Relaxed structures from a DFT study of the reaction O-Zr(OtBu)3* + H2O → O-Zr(OH)(OtBu)2* + tBuOH (co-reactant's ligand exchange; following O-H* + Zr(OtBu)4 → O-Zr(OtBu)3* + tBuOH; the grafted Zr is bonded to two O of the surface) on hydroxylated monoclinic ZrO2(-111), with 4.5 bridging OH per nm²

They can include metastable forms, forms that only their symmetry keeps from distorting, and reference structures, such as a clean host or a free molecule. Many lattices were held, and may come from another functional. Learned potentials proposed many of the starting structures, and made any amorphous part.

A slab (12 C, 40 H, 82 O and 37 Zr atoms), relaxed in r2SCAN+rVV10 with the first 45 atoms held:
171
Lattice="11.9703 0 0 -4.9808 11.1149 0 0 0 30" pbc="T T F"
H 0.136 2.003 6.001
H 6.455 5.707 6.001
H 0.808 9.414 6
H 7.439 2.71 6.131
H 1.79 6.416 6.131
H -3.862 10.115 6.135
O -0.314 2.757 6.399
O 6.005 6.461 6.4
O 0.357 10.167 6.4
O 7.946 3.331 6.665
O 2.297 7.037 6.664
O -3.355 10.739 6.665
O 10.665 0.424 7.316
O 5.014 4.129 7.315
O -0.636 7.834 7.316
O 4.15 0.677 7.63
O 8.146 0.699 7.563
Zr 9.684 2.355 7.648
O -1.501 4.382 7.631
O 2.496 4.404 7.561
Zr 4.033 6.059 7.648
O -3.154 8.109 7.562
O 4.819 8.087 7.63
Zr -1.617 9.764 7.648
Zr 3.741 2.632 8.046
Zr -1.91 6.337 8.046
Zr 4.411 10.042 8.046
Zr 6.226 0.108 8.101
Zr 0.575 3.813 8.1
Zr 6.894 7.518 8.101
O 1.75 2.014 8.175
O 8.07 5.719 8.178
O 2.42 9.424 8.178
Zr 0.501 0.4 8.405
Zr 6.821 4.106 8.405
Zr 1.17 7.811 8.405
O 5.89 2.14 8.743
O 0.24 5.845 8.743
O 6.559 9.55 8.743
O -0.659 2.231 9.026
O 5.661 5.936 9.027
O 0.01 9.641 9.027
O 8.57 3.07 9.241
O 2.919 6.775 9.241
O -2.731 10.48 9.24
O 3.792 3.016 9.98
O -1.861 6.693 9.996
O 4.476 10.424 9.991
O 6.683 0.183 10.312
O 1.021 3.912 10.315
O 7.357 7.588 10.33
O 6.572 4.026 10.542
O 0.912 7.722 10.542
O 0.241 0.311 10.55
Zr 5.556 2.029 10.839
Zr -0.091 5.737 10.845
Zr 6.228 9.448 10.871
O 4.252 0.469 11.048
O 4.923 7.874 11.025
O -1.409 4.168 11.06
Zr -0.276 2.337 11.176
Zr 6.043 6.039 11.174
Zr 0.392 9.74 11.163
Zr 8.618 3.542 11.287
Zr 2.974 7.272 11.257
Zr -2.682 10.96 11.255
O 4.084 5.459 11.407
O -1.572 9.127 11.388
O 9.749 1.728 11.455
Zr 8.445 0.14 11.584
Zr 2.775 3.882 11.57
Zr -2.877 7.556 11.594
O 1.793 1.884 11.853
O 8.093 5.545 11.937
O 2.452 9.285 11.887
O 7.297 1.986 12.076
O 1.656 5.717 12.116
O -3.99 9.386 12.114
O 4.569 3.003 12.396
O -1.099 6.616 12.447
O 5.216 10.281 12.471
O -0.22 2.818 13.199
O 6.088 6.5 13.216
O 0.415 10.106 13.187
O 3.33 7.395 13.422
O -2.313 11.062 13.383
O 8.913 3.626 13.534
O 8.147 0.037 13.681
O 2.448 3.742 13.673
O -3.228 7.431 13.704
Zr 1.542 1.765 14.004
Zr 2.158 9.203 14.037
O 0.25 0.162 14.139
Zr 7.825 5.466 14.088
Zr 7.625 2 14.315
Zr 2.136 5.793 14.325
Zr -3.566 9.476 14.311
O 5.64 1.407 14.379
Zr 4.545 3.237 14.358
Zr -1.071 6.969 14.387
O 0.938 7.584 14.384
Zr 5.286 10.708 14.472
O 6.582 3.838 14.6
O 0.188 5.168 14.748
Zr -1.241 3.606 14.822
O 4.171 5.234 14.797
Zr 4.966 7.264 14.785
O -1.498 8.911 14.8
O 6.463 8.898 14.808
Zr -0.709 10.948 14.761
O 9.714 1.655 15.036
O 3.303 1.768 15.155
O -2.332 5.458 15.15
O 3.96 9.207 15.219
O 0.459 2.461 15.7
O 1.077 10.122 15.742
O 6.646 6.304 15.808
O -2.718 10.551 16.009
O 2.976 6.822 16.066
H 1.59 10.876 16.11
H 0.058 1.729 16.202
O 7.502 1.362 16.272
H 6.368 5.508 16.281
H 1.834 0.205 16.403
H 2.457 7.568 16.393
O 10.851 0.154 16.673
H 3.681 9.725 16.914
O 10.202 3.257 17.034
H -0.323 5.64 17.108
Zr 9.158 1.403 17.228
H 6.18 10.514 17.184
H 0.746 4.239 17.306
H 6.097 2.806 17.57
H 4.583 7.63 17.64
C -0.029 4.838 17.787
O 3.638 10.221 17.774
H 9.289 5.553 17.931
H 5.936 8.755 17.923
C -1.229 3.987 18.183
C 5.046 8.301 18.369
H 6.845 4.149 18.461
H 6.062 0.467 18.56
C 6.25 3.237 18.564
H 2.364 7.983 18.56
C 9.645 4.891 18.726
H 0.387 5.298 18.687
H 0 2.31 18.783
O 8.241 1.895 18.91
C 4.032 9.326 18.865
H 5.28 3.505 18.992
H 8.814 4.292 19.092
C -0.767 2.96 19.218
H 5.381 7.683 19.207
C 2.778 8.612 19.353
C 6.128 0.944 19.541
C 6.965 2.218 19.458
H -1.942 5.502 19.549
H 10.367 2.362 19.591
H 5.549 10.69 19.601
H 2.018 9.332 19.654
H 5.118 1.169 19.894
C 4.631 10.202 19.952
H -0.325 3.465 20.081
H 6.582 0.24 20.244
H 3.013 7.966 20.204
H 3.929 10.979 20.257
H 7.748 3.72 20.822
H 4.892 9.593 20.821
C 7.179 2.788 20.859
H 6.22 2.991 21.345
H 7.734 2.073 21.474

A slab (12 C, 40 H, 82 O and 37 Zr atoms), relaxed in r2SCAN+rVV10 with the first 45 atoms held:
171
Lattice="11.9703 0 0 -4.9808 11.1149 0 0 0 30" pbc="T T F"
H 0.136 2.003 6.001
H 6.455 5.707 6.001
H 0.808 9.414 6
H 7.439 2.71 6.131
H 1.79 6.416 6.131
H -3.862 10.115 6.135
O -0.314 2.757 6.399
O 6.005 6.461 6.4
O 0.357 10.167 6.4
O 7.946 3.331 6.665
O 2.297 7.037 6.664
O -3.355 10.739 6.665
O 10.665 0.424 7.316
O 5.014 4.129 7.315
O -0.636 7.834 7.316
O 4.15 0.677 7.63
O 8.146 0.699 7.563
Zr 9.684 2.355 7.648
O -1.501 4.382 7.631
O 2.496 4.404 7.561
Zr 4.033 6.059 7.648
O -3.154 8.109 7.562
O 4.819 8.087 7.63
Zr -1.617 9.764 7.648
Zr 3.741 2.632 8.046
Zr -1.91 6.337 8.046
Zr 4.411 10.042 8.046
Zr 6.226 0.108 8.101
Zr 0.575 3.813 8.1
Zr 6.894 7.518 8.101
O 1.75 2.014 8.175
O 8.07 5.719 8.178
O 2.42 9.424 8.178
Zr 0.501 0.4 8.405
Zr 6.821 4.106 8.405
Zr 1.17 7.811 8.405
O 5.89 2.14 8.743
O 0.24 5.845 8.743
O 6.559 9.55 8.743
O -0.659 2.231 9.026
O 5.661 5.936 9.027
O 0.01 9.641 9.027
O 8.57 3.07 9.241
O 2.919 6.775 9.241
O -2.731 10.48 9.24
O 3.793 3.018 9.979
O -1.854 6.7 9.99
O 4.474 10.432 10.001
O 6.685 0.181 10.319
O 1.028 3.903 10.314
O 7.353 7.601 10.33
O 0.239 0.315 10.546
O 6.569 4.021 10.545
O 0.919 7.728 10.546
Zr -0.084 5.732 10.84
Zr 5.551 2.034 10.855
Zr 6.214 9.458 10.888
O 4.247 0.462 11.03
O 4.915 7.881 11.017
O -1.401 4.166 11.059
Zr -0.272 2.338 11.167
Zr 6.044 6.038 11.165
Zr 2.973 7.269 11.249
Zr 0.397 9.751 11.162
Zr -2.681 10.963 11.246
Zr 8.621 3.533 11.275
O 9.756 1.727 11.442
O 4.09 5.451 11.405
O -1.569 9.132 11.394
Zr 8.454 0.142 11.61
Zr 2.795 3.863 11.586
Zr -2.877 7.569 11.578
O 1.78 1.875 11.865
O 8.116 5.548 11.899
O 2.458 9.299 11.898
O 7.312 1.974 12.068
O 1.653 5.701 12.11
O -3.997 9.408 12.114
O 4.526 2.923 12.419
O -1.096 6.612 12.435
O 5.218 10.304 12.517
O -0.224 2.796 13.218
O 6.113 6.545 13.18
O 0.419 10.15 13.19
O 3.308 7.377 13.383
O -2.333 11.056 13.386
O 8.985 3.618 13.522
O 2.435 3.739 13.699
O -3.216 7.45 13.681
O 8.15 0.073 13.75
Zr 1.533 1.753 14.007
Zr 7.833 5.461 14.017
Zr 2.163 9.194 14.029
O 6.567 3.873 14.205
O 0.231 0.17 14.293
Zr 7.643 2.051 14.303
Zr 2.141 5.799 14.295
Zr -3.562 9.488 14.304
Zr 4.534 3.25 14.432
Zr -1.072 6.991 14.366
O 0.936 7.593 14.352
O 5.675 1.416 14.507
Zr 5.26 10.667 14.562
O 4.177 5.266 14.687
Zr 4.952 7.253 14.735
Zr -1.204 3.653 14.801
O 0.186 5.201 14.782
O -1.493 8.919 14.8
O 6.475 8.879 14.787
Zr -0.712 10.957 14.765
O 9.765 1.663 15.116
O -2.342 5.479 15.12
O 3.966 9.124 15.109
O 3.268 1.737 15.151
O 0.503 2.547 15.719
O 6.63 6.187 15.783
O 1.066 10.073 15.768
O 3.003 6.789 16.049
O -2.692 10.532 16.028
H 1.566 10.772 16.215
H 1.836 0.193 16.38
O 7.524 2.06 16.361
H 1 3.01 16.4
H 7.138 6.72 16.405
H 2.521 7.533 16.432
O 5.316 3.527 16.628
H 5.659 4.439 16.57
H 6.135 2.956 16.666
H -0.663 6.099 17.006
O 5.251 10.991 16.981
O 10.305 3.51 17.11
H 6.186 8.405 17.057
Zr 9.248 1.724 17.209
H 8.903 5.748 17.415
H 7.498 9.539 17.408
H 0.541 4.965 17.629
H 3.871 8.855 17.745
C 6.579 9.095 17.8
C -0.399 5.473 17.858
C 5.54 10.152 18.138
C -1.513 4.488 18.185
H 5.825 1.219 18.255
C 9.134 5.226 18.346
H 8.326 4.523 18.566
C 4.25 9.465 18.568
H -0.231 6.127 18.718
H 6.821 8.531 18.707
H 3.494 10.206 18.833
H 0.024 0.435 18.874
H 1.477 10.817 18.927
O 8.366 1.599 18.964
C 6.135 0.717 19.175
H 9.191 5.952 19.163
C 6.118 11.039 19.243
H -0.204 3.183 19.311
H 6.419 3.413 19.263
H 4.42 8.82 19.435
C -1.134 3.739 19.46
H 10.373 0.66 19.596
H 5.267 0.643 19.835
H 10.048 3.043 19.76
C 7.257 1.505 19.851
H 6.408 10.432 20.105
C 6.77 2.916 20.172
H -0.98 4.445 20.28
H 7.577 3.508 20.614
H 5.94 2.882 20.883
H 3.1 10.914 20.912
C 7.723 0.808 21.128
H 8.54 1.373 21.587
H 6.905 0.736 21.85

A slab (12 C, 40 H, 82 O and 37 Zr atoms), relaxed in r2SCAN+rVV10 with the first 45 atoms held:
171
Lattice="11.9703 0 0 -4.9808 11.1149 0 0 0 30" pbc="T T F"
H 0.136 2.003 6.001
H 6.455 5.707 6.001
H 0.808 9.414 6
H 7.439 2.71 6.131
H 1.79 6.416 6.131
H -3.862 10.115 6.135
O -0.314 2.757 6.399
O 6.005 6.461 6.4
O 0.357 10.167 6.4
O 7.946 3.331 6.665
O 2.297 7.037 6.664
O -3.355 10.739 6.665
O 10.665 0.424 7.316
O 5.014 4.129 7.315
O -0.636 7.834 7.316
O 4.15 0.677 7.63
O 8.146 0.699 7.563
Zr 9.684 2.355 7.648
O -1.501 4.382 7.631
O 2.496 4.404 7.561
Zr 4.033 6.059 7.648
O -3.154 8.109 7.562
O 4.819 8.087 7.63
Zr -1.617 9.764 7.648
Zr 3.741 2.632 8.046
Zr -1.91 6.337 8.046
Zr 4.411 10.042 8.046
Zr 6.226 0.108 8.101
Zr 0.575 3.813 8.1
Zr 6.894 7.518 8.101
O 1.75 2.014 8.175
O 8.07 5.719 8.178
O 2.42 9.424 8.178
Zr 0.501 0.4 8.405
Zr 6.821 4.106 8.405
Zr 1.17 7.811 8.405
O 5.89 2.14 8.743
O 0.24 5.845 8.743
O 6.559 9.55 8.743
O -0.659 2.231 9.026
O 5.661 5.936 9.027
O 0.01 9.641 9.027
O 8.57 3.07 9.241
O 2.919 6.775 9.241
O -2.731 10.48 9.24
O 3.79 3.011 9.982
O -1.857 6.695 9.992
O 4.474 10.431 10
O 6.685 0.182 10.32
O 1.027 3.901 10.315
O 7.354 7.6 10.331
O 0.24 0.315 10.546
O 6.569 4.021 10.544
O 0.918 7.725 10.545
Zr -0.085 5.732 10.84
Zr 5.551 2.032 10.854
Zr 6.216 9.457 10.888
O 4.248 0.463 11.042
O 4.915 7.882 11.018
O -1.401 4.165 11.067
Zr -0.274 2.336 11.168
Zr 6.044 6.039 11.161
Zr 0.397 9.747 11.162
Zr -2.682 10.961 11.248
Zr 8.62 3.536 11.278
Zr 2.973 7.266 11.251
O 9.752 1.728 11.44
O 4.086 5.45 11.399
O -1.572 9.131 11.389
Zr 8.454 0.14 11.607
Zr 2.792 3.865 11.587
Zr -2.877 7.566 11.583
O 1.778 1.874 11.871
O 8.109 5.546 11.908
O 2.46 9.295 11.896
O 7.307 1.978 12.074
O 1.65 5.698 12.112
O -3.995 9.408 12.118
O 4.541 2.947 12.42
O -1.092 6.616 12.437
O 5.222 10.31 12.508
O -0.232 2.782 13.221
O 6.105 6.534 13.171
O 0.414 10.121 13.187
O 3.303 7.368 13.387
O -2.335 11.06 13.389
O 8.956 3.609 13.52
O 8.15 0.06 13.74
O 2.431 3.732 13.697
O -3.22 7.446 13.683
Zr 1.529 1.754 14.014
Zr 7.82 5.475 14.037
Zr 2.163 9.185 14.029
O 0.236 0.168 14.314
Zr 7.638 2.033 14.301
Zr 2.139 5.794 14.303
Zr -3.563 9.482 14.313
O 5.665 1.398 14.444
Zr 4.541 3.245 14.426
O 6.576 3.861 14.357
Zr -1.07 6.982 14.371
O 0.937 7.586 14.371
Zr 5.261 10.652 14.555
O 4.169 5.249 14.707
Zr 4.957 7.249 14.742
O 6.464 8.872 14.743
Zr -1.222 3.644 14.799
O 0.186 5.188 14.791
O -1.493 8.912 14.794
Zr -0.711 10.948 14.757
O 9.749 1.66 15.113
O -2.339 5.465 15.1
O 3.961 9.123 15.113
O 3.269 1.749 15.175
O 0.488 2.546 15.731
O 6.623 6.247 15.765
O 1.072 10.094 15.765
O -2.66 10.541 16.024
O 3.002 6.782 16.056
H 6.3 5.464 16.236
H 1.584 10.813 16.168
H 1.867 0.205 16.371
O 7.489 1.892 16.371
H 0.975 3.06 16.381
H 2.523 7.531 16.435
H 6.139 2.697 16.682
O 5.289 3.252 16.702
H -0.913 6.171 17.004
H 6.407 8.389 17.034
O 5.3 10.972 16.953
O 10.238 3.497 17.089
Zr 9.248 1.668 17.203
H 4.673 2.781 17.275
H 8.694 5.682 17.407
H 7.624 9.62 17.389
H 0.374 5.093 17.572
H 4.025 8.758 17.724
C -0.588 5.542 17.832
C 6.725 9.126 17.766
C 5.637 10.132 18.103
C -1.64 4.491 18.16
C 8.965 5.146 18.319
H 5.892 1.032 18.356
H 8.201 4.391 18.524
C 4.378 9.394 18.54
H -0.441 6.186 18.703
H 6.996 8.589 18.681
H 0.063 0.477 18.829
H 3.588 10.101 18.797
O 8.396 1.532 18.975
H 1.574 10.668 19.054
H 8.974 5.855 19.153
C 6.181 11.046 19.204
C 6.219 0.566 19.289
H -0.246 3.271 19.282
H 6.417 3.281 19.386
C -1.21 3.767 19.435
H 4.579 8.766 19.412
H 10.411 0.639 19.562
H 10.022 3.022 19.738
C 7.342 1.394 19.916
H 5.364 0.493 19.967
H 6.501 10.453 20.066
C 6.82 2.784 20.274
H -1.097 4.484 20.253
H 7.624 3.402 20.682
H 3.301 10.829 20.918
H 6.024 2.715 21.022
C 7.892 0.705 21.163
H 8.705 1.298 21.592
H 7.111 0.59 21.919

A slab (12 C, 40 H, 82 O and 37 Zr atoms), relaxed in r2SCAN+rVV10 with the first 45 atoms held:
171
Lattice="11.9703 0 0 -4.9808 11.1149 0 0 0 30" pbc="T T F"
H 0.136 2.003 6.001
H 6.455 5.707 6.001
H 0.808 9.414 6
H 7.439 2.71 6.131
H 1.79 6.416 6.131
H -3.862 10.115 6.135
O -0.314 2.757 6.399
O 6.005 6.461 6.4
O 0.357 10.167 6.4
O 7.946 3.331 6.665
O 2.297 7.037 6.664
O -3.355 10.739 6.665
O 10.665 0.424 7.316
O 5.014 4.129 7.315
O -0.636 7.834 7.316
O 4.15 0.677 7.63
O 8.146 0.699 7.563
Zr 9.684 2.355 7.648
O -1.501 4.382 7.631
O 2.496 4.404 7.561
Zr 4.033 6.059 7.648
O -3.154 8.109 7.562
O 4.819 8.087 7.63
Zr -1.617 9.764 7.648
Zr 3.741 2.632 8.046
Zr -1.91 6.337 8.046
Zr 4.411 10.042 8.046
Zr 6.226 0.108 8.101
Zr 0.575 3.813 8.1
Zr 6.894 7.518 8.101
O 1.75 2.014 8.175
O 8.07 5.719 8.178
O 2.42 9.424 8.178
Zr 0.501 0.4 8.405
Zr 6.821 4.106 8.405
Zr 1.17 7.811 8.405
O 5.89 2.14 8.743
O 0.24 5.845 8.743
O 6.559 9.55 8.743
O -0.659 2.231 9.026
O 5.661 5.936 9.027
O 0.01 9.641 9.027
O 8.57 3.07 9.241
O 2.919 6.775 9.241
O -2.731 10.48 9.24
O 3.791 3.011 9.981
O -1.858 6.695 9.992
O 4.473 10.43 10
O 6.685 0.182 10.32
O 1.026 3.902 10.315
O 7.355 7.6 10.331
O 0.24 0.314 10.546
O 6.569 4.02 10.544
O 0.918 7.726 10.545
Zr -0.086 5.732 10.84
Zr 5.552 2.032 10.854
Zr 6.216 9.457 10.888
O 4.249 0.463 11.041
O 4.915 7.882 11.018
O -1.401 4.165 11.069
Zr -0.273 2.336 11.168
Zr 6.044 6.038 11.16
Zr 0.397 9.747 11.162
Zr -2.681 10.96 11.248
Zr 8.62 3.534 11.28
Zr 2.973 7.267 11.251
O 9.752 1.727 11.437
O 4.086 5.451 11.399
O -1.571 9.131 11.389
Zr 8.454 0.14 11.608
Zr 2.792 3.866 11.585
Zr -2.877 7.566 11.584
O 1.78 1.874 11.868
O 8.11 5.545 11.909
O 2.46 9.295 11.897
O 7.307 1.976 12.079
O 1.65 5.699 12.11
O -3.995 9.408 12.118
O 4.542 2.947 12.418
O -1.092 6.617 12.438
O 5.223 10.311 12.509
O -0.233 2.776 13.22
O 6.105 6.535 13.17
O 0.415 10.123 13.187
O 3.302 7.369 13.387
O -2.335 11.059 13.388
O 8.957 3.604 13.52
O 8.151 0.061 13.742
O 2.43 3.733 13.694
O -3.22 7.446 13.684
Zr 1.529 1.753 14.011
Zr 7.82 5.474 14.037
Zr 2.162 9.186 14.031
O 0.237 0.167 14.315
Zr 7.639 2.029 14.308
Zr 2.138 5.794 14.3
Zr -3.562 9.482 14.313
O 5.667 1.4 14.45
Zr 4.541 3.246 14.423
O 6.58 3.857 14.355
Zr -1.071 6.981 14.372
O 0.936 7.587 14.372
Zr 5.263 10.652 14.555
O 4.168 5.25 14.701
Zr 4.958 7.248 14.739
O 6.464 8.871 14.741
Zr -1.225 3.642 14.797
O 0.183 5.187 14.785
O -1.492 8.912 14.797
Zr -0.712 10.949 14.758
O 9.749 1.658 15.122
O -2.344 5.463 15.096
O 3.962 9.125 15.113
O 3.271 1.75 15.169
O 0.494 2.548 15.728
O 6.616 6.238 15.766
O 1.073 10.101 15.767
O -2.659 10.544 16.023
O 2.996 6.777 16.057
H 6.281 5.447 16.217
H 1.583 10.829 16.155
H 1.865 0.207 16.367
O 7.488 1.862 16.392
H 0.985 3.06 16.377
H 2.514 7.524 16.435
H 6.139 2.716 16.685
O 5.309 3.295 16.678
H -1.126 6.262 17.022
H 6.465 8.411 16.995
O 5.32 10.976 16.969
O 10.235 3.499 17.061
Zr 9.248 1.661 17.216
H 4.709 2.91 17.326
H 0.287 5.248 17.388
H -4.313 9.638 17.436
H 8.591 5.553 17.545
H 4.095 8.676 17.661
C -0.669 5.613 17.769
C 6.751 9.123 17.764
C -1.611 4.474 18.143
C 5.641 10.106 18.102
C 8.971 5.033 18.429
C 4.377 9.344 18.477
H 8.278 4.229 18.689
H -0.476 6.217 18.659
H 6.995 8.555 18.668
H 3.551 10.034 18.657
H 5.846 1.486 18.844
H 0.026 0.449 18.912
O 8.474 1.593 19.035
H -0.014 3.371 19.094
H 6.323 3.151 19.247
C -1.012 3.746 19.345
H 9.003 5.742 19.262
C 6.15 10.983 19.25
H 4.532 8.748 19.381
H 10.362 0.546 19.624
C 6.222 2.136 19.64
H 10.333 2.908 19.654
H 1.954 10.656 19.925
C 7.568 1.608 20.129
H 6.474 10.356 20.086
H -0.918 4.425 20.197
H 5.491 2.149 20.455
C 7.393 0.192 20.674
H 8.267 3.53 20.865
H 3.375 10.88 20.963
C 8.13 2.509 21.228
H 6.742 0.207 21.553
H 9.097 2.131 21.574
H 7.448 2.537 22.083

A slab (12 C, 40 H, 82 O and 37 Zr atoms), relaxed in r2SCAN+rVV10 with the first 45 atoms held:
171
Lattice="11.9703 0 0 -4.9808 11.1149 0 0 0 30" pbc="T T F"
H 0.136 2.003 6.001
H 6.455 5.707 6.001
H 0.808 9.414 6
H 7.439 2.71 6.131
H 1.79 6.416 6.131
H -3.862 10.115 6.135
O -0.314 2.757 6.399
O 6.005 6.461 6.4
O 0.357 10.167 6.4
O 7.946 3.331 6.665
O 2.297 7.037 6.664
O -3.355 10.739 6.665
O 10.665 0.424 7.316
O 5.014 4.129 7.315
O -0.636 7.834 7.316
O 4.15 0.677 7.63
O 8.146 0.699 7.563
Zr 9.684 2.355 7.648
O -1.501 4.382 7.631
O 2.496 4.404 7.561
Zr 4.033 6.059 7.648
O -3.154 8.109 7.562
O 4.819 8.087 7.63
Zr -1.617 9.764 7.648
Zr 3.741 2.632 8.046
Zr -1.91 6.337 8.046
Zr 4.411 10.042 8.046
Zr 6.226 0.108 8.101
Zr 0.575 3.813 8.1
Zr 6.894 7.518 8.101
O 1.75 2.014 8.175
O 8.07 5.719 8.178
O 2.42 9.424 8.178
Zr 0.501 0.4 8.405
Zr 6.821 4.106 8.405
Zr 1.17 7.811 8.405
O 5.89 2.14 8.743
O 0.24 5.845 8.743
O 6.559 9.55 8.743
O -0.659 2.231 9.026
O 5.661 5.936 9.027
O 0.01 9.641 9.027
O 8.57 3.07 9.241
O 2.919 6.775 9.241
O -2.731 10.48 9.24
O 3.79 3.011 9.982
O -1.857 6.694 9.992
O 4.474 10.43 10
O 6.685 0.182 10.32
O 1.027 3.902 10.315
O 7.355 7.6 10.332
O 0.24 0.315 10.546
O 6.569 4.021 10.544
O 0.917 7.725 10.545
Zr -0.085 5.732 10.841
Zr 5.55 2.033 10.855
Zr 6.216 9.457 10.888
O 4.248 0.463 11.042
O 4.916 7.882 11.018
O -1.4 4.165 11.068
Zr -0.273 2.336 11.169
Zr 6.044 6.038 11.162
Zr 0.397 9.747 11.162
Zr -2.681 10.96 11.248
Zr 8.62 3.535 11.279
Zr 2.973 7.266 11.251
O 9.752 1.728 11.44
O 4.086 5.45 11.399
O -1.572 9.13 11.388
Zr 8.454 0.14 11.607
Zr 2.792 3.866 11.588
Zr -2.877 7.566 11.584
O 1.779 1.874 11.871
O 8.109 5.545 11.91
O 2.461 9.294 11.896
O 7.307 1.978 12.075
O 1.65 5.698 12.114
O -3.995 9.408 12.119
O 4.543 2.949 12.421
O -1.091 6.616 12.438
O 5.224 10.31 12.508
O -0.233 2.781 13.222
O 6.105 6.531 13.173
O 0.414 10.119 13.186
O 3.305 7.367 13.387
O -2.334 11.06 13.389
O 8.956 3.608 13.522
O 8.15 0.059 13.739
O 2.432 3.733 13.698
O -3.22 7.445 13.684
Zr 1.529 1.754 14.014
Zr 7.821 5.474 14.038
Zr 2.164 9.185 14.029
O 0.239 0.167 14.316
Zr 7.639 2.031 14.302
Zr 2.141 5.794 14.305
Zr -3.561 9.482 14.314
O 5.664 1.398 14.441
Zr 4.543 3.245 14.428
O 6.578 3.86 14.366
Zr -1.068 6.982 14.372
O 0.938 7.585 14.375
Zr 5.264 10.651 14.555
O 4.17 5.249 14.712
Zr 4.958 7.249 14.744
O 6.466 8.872 14.745
Zr -1.222 3.644 14.801
O 0.187 5.187 14.792
O -1.492 8.911 14.795
Zr -0.71 10.948 14.756
O 9.75 1.657 15.113
O -2.338 5.465 15.101
O 3.962 9.124 15.114
O 3.269 1.749 15.176
O 0.488 2.544 15.732
O 6.625 6.249 15.767
O 1.074 10.097 15.764
O -2.651 10.544 16.023
O 3.008 6.789 16.056
H 6.303 5.465 16.238
H 1.586 10.819 16.162
H 1.878 0.21 16.367
O 7.489 1.876 16.372
H 0.979 3.056 16.381
H 2.532 7.541 16.43
H 6.133 2.681 16.683
O 5.283 3.233 16.706
H -0.908 6.162 17.005
H 6.44 8.394 17.041
O 5.313 10.969 16.954
O 10.233 3.492 17.088
Zr 9.249 1.659 17.203
H 4.662 2.747 17.262
H 8.697 5.684 17.408
H -4.316 9.634 17.381
H 0.375 5.081 17.575
H 4.067 8.746 17.748
C -0.587 5.533 17.834
C 6.76 9.137 17.766
C 5.668 10.138 18.106
C -1.642 4.485 18.16
C 8.966 5.145 18.319
H 5.898 0.965 18.366
H 8.199 4.393 18.521
C 4.419 9.391 18.556
H -0.439 6.177 18.704
H 7.04 8.608 18.683
H 0.085 0.502 18.81
H 3.624 10.092 18.816
O 8.398 1.511 18.973
H 1.603 10.622 19.089
H 8.976 5.852 19.155
C 6.211 11.063 19.196
C 6.235 0.52 19.307
H -0.254 3.26 19.282
H 6.4 3.239 19.352
C -1.217 3.759 19.434
H 4.633 8.77 19.431
H 10.437 0.651 19.556
H 10.012 3.015 19.734
C 7.346 1.374 19.917
H 5.382 0.447 19.988
H 6.546 10.48 20.059
C 6.804 2.763 20.25
H -1.105 4.473 20.254
H 7.598 3.397 20.652
H 3.33 10.841 20.946
H 6.006 2.696 20.995
C 7.907 0.715 21.175
H 8.711 1.327 21.593
H 7.129 0.601 21.935
